First-principles data

At the MACE-MPA-0 (machine-learned potential) level, a neutral Ba vacancy in BaPdF4 (I4/mcm) (24-atom cell, from the pure elements) shows a ΔE_f of 9.55 eV.

According to DFT-r2SCAN, a neutral Ti monovacancy (V_Ti) in FeB-type titanium monosilicide (32-atom supercell, Si-rich conditions) has a ΔE_f of 1.87 eV.